{"compound": "hcp-Ru STGB (10-11)[1-210] with P solute", "system": "Ru substitutional site, 2.3 Å off the boundary plane, 1 solute/0.66 nm²", "method": "r²SCAN", "remark": "this method missed its lab check", "E_seg relative to a substitutional site in bulk Ru (negative if bound) [eV]": -0.39}